Simulation summary

* chalcopyrite-type LiPN2, (1 1 0) surface, 9.7 Å thick: DFT-PBE ionization energy 6.1 eV
* NiAs-type manganese(II) selenide: DFT-PBE theoretical highest occupied to lowest unoccupied eigenvalue gap 0.066 eV
* MnFe6Co (Amm2): DFT-PBEsol density of states N(E) averaged over approximately EF ± 0.4 eV 1.022 states/eV per atom, spin polarization near the Fermi level 33.27 %, maximum local spin moment 2.323 μ_B
* Mg14AgSb (P-6m2), neutral Mg interstitial, 32-atom cell, from the pure elements: DFT (LDA) (remark: doubtful: it includes the strain energy of another functional's geometry) defect formation enthalpy ΔHf 1.1 eV